Calculated properties

Formula & Symmetry & Case & Functional & CRTA Seebeck coefficient α at 900 K for 10¹⁹ cm⁻³ electron doping [μV K⁻¹] & Conductivity mass of electrons (n = 10¹⁹ cm⁻³, T = 900 K) [m₀] & Electron Fermi-surface complexity factor (carrier density 10¹⁹ cm⁻³, T = 900 K) & Maximum n-type power factor at 900 K (τ = 10 fs) [μW/(cm K²)] & n-type PF_max (best axis, 900 K, τ = 10 fs) [μW/(cm K²)] & Ratio of the maximum n-type power factor along the best axis to the worst-axis power factor at the same carrier concentration and 900 K \\
\hline
Au3 In1 O6 & C2/m, monoclinic & temperature: 900, bands: hse06, doping: 19 & Boltzmann transport at a constant relaxation time (r2SCAN's bands fitted to HSE06's, with spin-orbit coupling) & -536 & 1.12 & 2.7 & 51.2 & 76.5 & 5.7 \\
Ba3BN3 & Cmcm & temperature: 900, bands: hse06, doping: 19 & Boltzmann transport at a constant relaxation time (r2SCAN's bands fitted to HSE06's, with spin-orbit coupling) & -487 & 0.82 & 2.4 & 55.7 & 59.1 & 1.1 \\
vanadium pentoxide (V2O5) & P42/mbc, tetragonal & temperature: 900, bands: hse06, doping: 19 & Boltzmann transport at a constant relaxation time (r2SCAN's bands fitted to HSE06's, with spin-orbit coupling) & -470 & 1.85 & 0.6 & 14.4 & 16.1 & 1.2 \\
Pt2 Se2 Si1 Sn1 & R3, rhombohedral & temperature: 900, bands: hse06, doping: 19 & Boltzmann transport at a constant relaxation time (r2SCAN's bands fitted to HSE06's, with spin-orbit coupling) & -554 & 1.56 & 2.2 & 55.3 & 57.5 & 1.1 \\
Pb1 Se4 Sn3 & P21/m, monoclinic & temperature: 900, bands: hse06, doping: 19 & Boltzmann transport at a constant relaxation time (r2SCAN's bands fitted to HSE06's, with spin-orbit coupling) & -436 & 0.32 & 5.4 & 68.2 & 152.5 & 6.9 \\